First-principles data

| Compound | Method | Work of adhesion W_adh for rigid separation [J/m²] | Interlayer spacing at the contact [Å] | Contact work function [eV] | E_vac(with sheet) − E_vac(without sheet) [eV] |
|---|---|---|---|---|---|
| monolayer PtTe2 on TiC(100) | r²SCAN+rVV10 | 0.552 | 2.86 | 4.562 | -0.071 |